Computed values

## O-covered Ir(111) (0.25 ML, fcc sites, 2×2), surface Ir atom (bonded to 9 Ir, and to O and C of the adsorbate; 1.3 Å below the adsorbate-free surface's top heavy atom) beside reacted CoCp(CO)2 (split into C6H5CoO (on Ir) and CO (on Ir)), coverage 0.98 per nm²
r²SCAN on r²SCAN+rVV10 geometries results
remark: other products may be lower
Bader atomic charge q(Ir) in the electronic ground state: 0.15 e
final-state partial charge on Ir from Bader analysis, including the charge of the core hole: -0.02 e